First-principles data

DFT (PBEsol) gives the (110) facet of Al2CoFe [Fm-3m, #225] (6.0 Å thick layer) a magnetic moment per atom of 0.47 μB per atom.

HSE06 hybrid DFT predicts that the (010) surface of LaCoN3 [C2/m] (6.0 Å film) has a calculated energy gap of 0.80 eV.

DFT (PBEsol) gives the (100) facet of GaFe2Mn [Immm, #71] (8.8 Å thick layer) an E_vac − E_F of 3.99 eV.

DFT (PBEsol) gives the (10-10) facet of Sn2Al3RhY3 [P-62m, #189] (6.2 Å thick layer) a near-Fermi-level density of states (DOS, window half-width ≈ 0.2 eV) of 0.733 states/eV per atom.

r2SCAN+SOC predicts that the (110) facet of ZnCa4Ba [P4/mmm, #123] (10.8 Å thick layer) (remark: doubtful: it includes the strain energy of another functional's geometry) has a surface formation energy of 0.44 J/m².

r2SCAN meta-GGA gives the (11-20) facet of Al7Ag [R-3m, #166] (7.2 Å thick layer) an E_vac − E_F of 4.06 eV.

HSE06 hybrid DFT gives a neutral In vacancy (site 5 of 8) in In8PAs3Sb4 [Pm] (32-atom cell) a calculated energy of the lowest unoccupied state relative to the highest occupied state of 0.000 eV.

DFT-LDA predicts that NbZrGe2Sb2 [P4mm, #99] has a near-Fermi-level density of states (DOS, window half-width ≈ 0.4 eV) of 0.323 states/eV per atom.

DFT (PBEsol) predicts that a neutral vacancy on the sulfur sublattice in Mo3S3Br [R-3, #148] (28-atom cell, μ_i = μ_i(pure element)) has an energy of formation of 3.60 eV.

B3LYP gives substitutional yttrium on the lanthanum site in LaCO [C2/m, #12] (1 of 8 replaced) a calculated max. energy gap near E_F of 5.005 eV and a calculated energy of the lowest unoccupied state relative to the highest occupied state of 5.005 eV.

r2SCAN meta-GGA gives P substituting for S (site 2 of 3) in a sheet of Sn2S3Te (1 in 18) a substitution energy of 1.78 eV.

BEEF-vdW predicts that the (11-20) facet of Cd2Th [P6/mmm, #191] (5.0 Å thick layer) has an E_vac − E_F of 4.06 eV.

r2SCAN meta-GGA gives substitutional iridium on the rhodium site in Pt3Rh [I4/mmm, #139] (1 of 8 replaced) a unit-cell parameter a of 3.905 Å, a unit-cell edge length c of 7.821 Å, a doped-site bond distance d_avg, averaged over the 12 nearest neighbours of 2.759 Å and a relative change in mean atomic volume of 0.088 %.

r2SCAN meta-GGA predicts that the (110) facet of AlPd [P213, #198] (6.9 Å thick layer) has a mean NN distance of 2.511 Å, a slab thickness between the outermost nuclei of 6.130 Å and a smallest interatomic separation of 2.479 Å.

r2SCAN meta-GGA predicts that a neutral vacancy on the germanium sublattice (4-fold site) in PtCa2Ge2 [C2/m, #12] (30-atom simulation cell) has an average displacement of first-nearest-neighbor atoms away from the defect site of 0.184 Å and a max. displacement of host atoms of 0.245 Å.

optB86b-vdW gives the (110) facet of Al2NiRu2 [I4mm, #107] (8.3 Å thick layer) (remark: doubtful: it includes the strain energy of another functional's geometry) a surface formation energy of 2.22 J/m².

r2SCAN meta-GGA gives a neutral aluminum-on-arsenic antisite (site 3 of 3) in Al5In2P4As3 [R3m, #160] (42-atom simulation cell) a calculated energy of the lowest unoccupied state relative to the highest occupied state of 0.000 eV.

DFT (PBEsol) predicts that Pt3Co7 [C2/m, #12] has a near-Fermi-level density of states (DOS, window half-width ≈ 0.2 eV) of 1.137 states/eV per atom, a spin polarization around the Fermi energy of -61.41 %, a Voigt–Reuss–Hill shear modulus of 113.1 GPa, a VRH Young's modulus of 293.9 GPa, a maximum site-projected spin moment of 1.774 μB and a Poisson's ratio from the Hill-averaged bulk and shear moduli of 0.299.

HSE06 hybrid DFT predicts that PdPt14W [P4/mmm, #123] has a near-Fermi-level density of states (DOS, window half-width ≈ 0.4 eV) of 0.884 states/eV per atom.

optPBE-vdW predicts that NiPd6Rh [P4/mmm, #123] has a near-Fermi-level density of states (DOS, window half-width ≈ 0.4 eV) of 1.649 states/eV per atom, a spin polarization around the Fermi energy of -20.29 % and a maximum site-projected spin moment of 0.802 μB.

r2SCAN+D4 predicts that the (11-20) facet of Al3Cu2 [P-3m1, #164] (8.2 Å thick layer) has an E_vac − E_F of 4.54 eV.

vdW-DF2 predicts that HgCu2SiTeS3 [Cm, #8] has a ΔH_f of -0.34 eV atom⁻¹.

TM predicts that P substituting for As in MgPd7Sb2As2 [C2/m] (1 in 8) (remark: doubtful: it includes the strain energy of another functional's geometry) has a substitution energy of -0.18 eV.

EAM (force field) gives Ti2MoWCo6Pt6 [I-42m] a Voigt–Reuss–Hill shear modulus of 59.73 GPa, a VRH Young's modulus of 164.1 GPa, an ω_max(Γ) of the simulation cell of 284.0 cm-1, an E_mix (ref. TiMoCo3Pt3 and TiWCo3Pt3, both P-4m2) of -0.989 meV per atom, a Poisson's ratio from the Hill-averaged bulk and shear moduli of 0.373 and an aggregate compressional wave velocity V_P of 4.577 km s⁻¹.